DFT results

Compound & Case & Functional & Remark & Incorporation energy per incorporated Al, from α-Al2O3 plus HF, with m-ZrO$_{2}$ and H$_{2}$O as by-products [eV per Al] & Vacuum-level offset of the doped film minus that of the undoped film (dopant-side face relative to the opposite face) [eV] \\
\hline
freestanding (101)-oriented tetragonal ZrO$_{2}$ (P42/nmc) thin film with a thickness of 6 cation layers & bare, 1 Al_Zr + 1 F_O per 45 Å² cell in the top cation layer, hkl on a = 3.6, b = 3.6, c = 5.2 Å & LDA on r²SCAN+rVV10 geometries & not checked against measurements & -0.692 & 0.10 \\